At the RPBE//rev-vdW-DF2 level, the reaction Ti(N(CH3)2)3(Cp)* → Ti(cyclo[CCHCHCHCH])(N(CH3)2)3* + H* on Si-terminated C54-TiSi2(111) (remark: the surface itself rearranges; no saddle, as the path falls straight to the products) shows an E_max(proposed path) − E(gas-phase reactant) of 1.84 eV.
At the r²SCAN+rVV10 level, ZrO2:Gd,Ti (P21/c monoclinic), Gd on 12.5% and Ti on 6.25% of cation sites, compensating vacancies on 3.12% of O sites (stress-free, Zr26Gd4Ti2O62 SQS supercell, one configuration) shows an average low-frequency dielectric constant at constant strain of 21.3, a smallest principal value of εr^S (static) of 16.8, a middle principal static relative permittivity at fixed strain of 21.5 and a highest principal static k value at fixed strain of 25.5.
According to HSE06-D3//r²SCAN+rVV10, SiPh(OMe)3 adsorbed on amorphous SiO2 with 4.1 OH per nm² (adsorbed as the whole molecule, 0.69 per square nanometre) (remark: the same calculation in r2SCAN+rVV10 missed its lab check; one small patch, and a learned potential made the glass; the surface is metastable, as it has a lower form) has a binding energy to the surface (negative if bound) of -1.64 eV.
At the HSE06+D3(BJ)//r²SCAN+rVV10 level, an isolated Cu atom on 2×1-reconstructed Ge(100) with each dimer atom capped by one H (no reaction with the surface) (remark: the same calculation in r2SCAN+rVV10 missed its lab check; an atom lies within the surface) shows a −E_ads, relative to the free atom (positive for stable adsorption) of 1.47 eV.